Simulation summary

| formula | space group | system | functional | result |
|---|---|---|---|---|
| half-Heusler PtMgSb | - | neutral Va_{Sb}, μ_Sb at the Sb-rich limit | r²SCAN | defect formation energy 2.65 eV |
| WSb2O6 | No. 2 | (101) surface | r²SCAN | surface energy γ 0.47 J/m2 |